DFT results

crystal; system; method; remark; result
gaseous CH3CH2NCH2; 10 Pa in 100 Pa of N2; unimolecular rate theory on r2SCAN-D4//PBE0-D3(BJ); "the same calculation in ωB97M-V missed its lab check on main-group rates; faster routes may be missing"; "log10 of an upper bound on the total one-step unimolecular decomposition rate in s⁻¹ (100 °C) -18.8; log10 of an upper bound on the total one-step unimolecular decomposition rate in s⁻¹ (200 °C) -11.1; log10 of an upper bound on the total one-step unimolecular decomposition rate in s⁻¹ (300 °C) -6.3; log10 of an upper bound on the total one-step unimolecular decomposition rate in s⁻¹ (400 °C) -3.0; temperature at which an upper bound on the total one-step unimolecular decomposition rate reaches 0.01 s⁻¹ 440 °C"
gaseous Pt(CH3)3Cp; 10 Pa in N2 carrier gas at 100 Pa; unimolecular rate theory on ωB97M-V//PBE0-D3(BJ); "this method missed its lab check on main-group rates; faster routes may be missing"; "log10 of an upper bound on the total one-step unimolecular decomposition rate in s⁻¹ (300 °C) -0.8; log10 of an upper bound on the total one-step unimolecular decomposition rate in s⁻¹ (400 °C) 2.1"
gaseous Ir(Me-amd)(CO)2; 10 Pa in 100 Pa of N2, Me-amd: N,N'-dimethylacetamidinate; unimolecular rate theory on ωB97M-V//PBE0-D3(BJ); this method missed its lab check on main-group rates; log10 of an upper bound on the total one-step unimolecular decomposition rate in s⁻¹ (400 °C) -1.9
gaseous CHCCHCCO; 10 Pa in N2 carrier gas at 100 Pa; unimolecular rate theory on ωB97M-V//PBE0-D3(BJ); "this method missed its lab check on main-group rates; faster routes may be missing"; "log10 of an upper bound on the total one-step unimolecular decomposition rate in s⁻¹ (100 °C) -31.9; log10 of an upper bound on the total one-step unimolecular decomposition rate in s⁻¹ (200 °C) -21.7; log10 of an upper bound on the total one-step unimolecular decomposition rate in s⁻¹ (300 °C) -14.9; log10 of an upper bound on the total one-step unimolecular decomposition rate in s⁻¹ (400 °C) -10.2; temperature at which an upper bound on the total one-step unimolecular decomposition rate reaches 0.01 s⁻¹ 695 °C"